{"formula": "AlSn2Sr2", "sg": "Ibam, No. 72", "xc": "r2SCAN", "plasma frequency [eV]": 2.52, "rms Fermi velocity [×10⁵ m/s]": 3.74, "resistivity times mean free path [×10⁻¹⁶ Ω m²]": 30.7, "lowest plasma frequency [eV]": 1.37, "highest plasma frequency [eV]": 3.44, "resistivity times mean free path along best axis [×10⁻¹⁶ Ω m²]": 16.9}
{"formula": "Sc3Y", "sg": "Cmcm, No. 63", "xc": "r2SCAN", "resistivity times mean free path along worst axis [×10⁻¹⁶ Ω m²]": 32.6, "spin polarisation of current [%]": -3}
{"formula": "BiCa2GaSb", "sg": "Pmmn, No. 59", "xc": "r2SCAN+rVV10", "density [g/cm³]": 5.61}
{"formula": "Co2SnZr6", "sg": "Immm, No. 71", "xc": "r2SCAN", "states at Fermi level with spin-orbit coupling [per eV per atom]": 1.00}